First-principles data

In1 Pt2 Zr1 [P4₂/mmc] was studied in HSE06 (remark: doubtful: it includes the strain energy of another functional's geometry), where its configurational energy (Fm3̄m ordering taken as zero) equals 121.1 meV/atom.
Within PBEsol, FeRh2In [P4/mmm] (P4/mmm order with 33% unlike pairs) is found to have a configurational energy (Fm3̄m ordering taken as zero) of -5.711 meV/atom.
Within HSE06, Ba2ScSnO6 [P4/mmm] (P4/mmm order with 33% unlike pairs) (remark: doubtful: it includes the strain energy of another functional's geometry) is found to have a configurational energy (Fm3̄m ordering taken as zero) of 16.86 meV/atom.
Within revTPSS, Ba2 O6 Sn1 Ti1 [P4/mmm] (P4/mmm order with 33% unlike pairs) (remark: doubtful: it includes the strain energy of another functional's geometry) is found to have a configurational energy (Fm3̄m ordering taken as zero) of 11.00 meV/atom.
Within M06-SX, Ba2 Cr1 O6 U1 [P4/mmm] (P4/mmm order with 33% unlike pairs) (remark: doubtful: it includes the strain energy of another functional's geometry) is found to have a configurational energy (Fm3̄m ordering taken as zero) of 69.67 meV/atom.
Mg1 Ni2 Zr1 [P4/mmm] (P4/mmm order with 67% unlike pairs) was studied in vdW-DF2 (remark: doubtful: it includes the strain energy of another functional's geometry), where its configurational energy (Fm3̄m ordering taken as zero) equals 73.76 meV/atom.
Ir2ZnAl [P42/mmc] was studied in PBEsol, where its configurational energy (Fm3̄m ordering taken as zero) equals 4.345 meV/atom.
Within GAM, Sr2AlNbO6 [P4/mmm] (P4/mmm order with 67% unlike pairs) is found to have a configurational energy (Fm3̄m ordering taken as zero) of 38.66 meV/atom.